Simulation summary

Pd5RuGeSi2 (space group Amm2)
functional: HSE06
DOS near EF (about ±0.2 eV): 0.352 states/eV per atom

CoFe2 (space group I4/mmm), external pressure of 8 GPa
functional: MEAM (force field)
atomic volume: 11 Å³/atom

alpha-Ge3N4, under uniaxial strain of +1.2% in the [11-20] direction
functional: r2SCAN
εs: 9
experiment: Ge3N4 (amorphous): static permittivity = 8 (film, vapor deposited, average over growth temperatures)

NbLu3O7 (space group Cmcm)
functional: r2SCAN
density ρ: 8.827 g/cm³
mean nearest-neighbour (NN) spacing: 2.063 Å
lattice constant a: 10.36 Å
b-axis length: 7.208 Å
cell length c: 7.354 Å
mean first-shell distance at the Lu site: 2.299 Å

CuTiSn (space group P63mc)
functional: PET-OMat-S (machine-learned potential)
atomic volume: 17 Å³/atom

NiPtFe (space group I4mm), (110)-plane biaxial strain: +1.6%
functional: PET-OMat-S (machine-learned potential)
ΔE vs. the undeformed cell: 4.377 meV per atom
average in-plane normal stress (+ tensile, − compressive): 3.274 GPa

AgGa5Te8 (space group P-42m)
functional: PBEsol
remark: without LO-TO splitting
top zone-centre optical mode: 232 cm^-1

InAgAuPt (space group P4_2/mmc)
functional: OFR2
formation enthalpy: -0.2 eV atom⁻¹

Al3In3P2As4 (space group P3m1)
functional: rMS-RPBEl
formation enthalpy: -0.4 eV atom⁻¹

Cu4Hg2SiGeS8 (space group Pm)
functional: HISS
conduction-band effective mass: 0.22 m₀

Zr2HfGeC4 (space group P3m1)
functional: PBEsol
hole conductivity effective mass (directional harmonic mean): 1.138 m₀
G_Hill: 48.36 GPa
Hill Young's modulus EH: 131.2 GPa
elastic stiffness constant C11: 226.9 GPa
elastic stiffness constant C12: 107.2 GPa

Ca2SnGeS4 (space group P2/m)
functional: LDA
conduction-band effective mass: 0.27 m₀

SnAuNi2 (space group Fm-3m)
functional: LAK
DOS near EF (about ±0.2 eV): 0.535 states/eV per atom
average vF: 6.775 10⁵ m/s

Ba2MnTeO6 (space group Fm-3m)
functional: PBEsol+DMFT
remark: not the ground state
calculated energy gap: 2.3 eV

AlTlLi2Se4 (space group I-4), (001)-plane biaxial strain: -1%
functional: r2SCAN
remark: without LO-TO splitting
top zone-centre optical mode: 371 cm^-1

Nb5MoN6 (space group P-6m2)
functional: HSE06
remark: doubtful: it includes the strain energy of another functional's geometry
formation enthalpy: -1.1 eV atom⁻¹

Ir2TiSc (space group Cmmm), fixed ScHfIr2 cell
functional: HSE06
DOS near EF (about ±0.2 eV): 0.399 states/eV per atom
average vF: 5.341 10⁵ m/s

SrCaPt2Ge2Si4 (space group Amm2)
functional: MACE-MPA-0 (machine-learned potential)
formation enthalpy: -0.6 eV atom⁻¹

B20 RuGe, -3% axial strain along [001] at fixed cross-section
functional: SOGGA
remark: without LO-TO splitting
top zone-centre optical mode: 321 cm^-1

TaWSi2C4 (space group P3m1)
functional: HSE06
DOS near EF (about ±0.2 eV): 0.260 states/eV per atom

Al2PN (space group P4/mmm)
functional: PBEsol
remark: doubtful: the cell and its end members may not have kept one structure
ΔE_mix vs. Fm-3m AlN and Fm-3m AlP: 608.4 meV per atom

Ni2LaMgGe2 (space group P-3m1)
functional: LDA
atomic volume: 17 Å³/atom

TaTiVCu (space group Ama2)
functional: WC
calculated energy gap: 0.0 eV

Li2KSb (space group Amm2)
functional: CAM-B3LYP
calculated energy gap: 3.5 eV

Al3Ni2CoZr3 (space group P-62m)
functional: PET-OMat-S (machine-learned potential)
G_Hill: 54.65 GPa
Hill Young's modulus EH: 144.0 GPa
elastic stiffness constant C11: 200.6 GPa
elastic stiffness constant C12: 78.16 GPa
elastic stiffness constant C13: 117.0 GPa
elastic stiffness constant C33: 159.6 GPa

GaFeGe (space group F-43m)
functional: r2SCAN
remark: doubtful: a missing or small moment may come from starting with too little spin, or none
lattice constant a: 5.609 Å
density ρ: 7.460 g/cm³
mean nearest-neighbour (NN) spacing: 2.429 Å

LiHS (space group Ama2), on the lattice of LiHSe
functional: PBEsol
softest optical mode frequency at q = 0 (negative if unstable): 118.8 cm^-1
relative permittivity εr (electronic contribution, averaged over directions): 3.026
orientationally averaged refractive index in the long-wavelength limit: 1.740

Ti5Ta2 (space group I4/mmm)
functional: r2SCAN
density ρ: 8.186 g/cm³
mean nearest-neighbour (NN) spacing: 2.817 Å
lattice constant a: 3.357 Å
cell length c: 21.64 Å
⟨dNN⟩ (Ti site, 8-fold coordination): 2.830 Å

SnMgPbSe3 (space group Imm2)
functional: HSE06
calculated lowest direct band-gap energy E_dir: 1.271 eV

Ba2PSbO6 (space group Fm-3m)
functional: PBEsol0
calculated lowest direct band-gap energy E_dir: 4.563 eV

Zr2VFe3 (space group R-3m)
functional: HSE06
remark: doubtful
calculated energy gap: 0.0 eV

YCu5Sb (space group P4/mmm), on the lattice of YPd5Sb
functional: optB88-vdW
DOS near EF (about ±0.2 eV): 0.513 states/eV per atom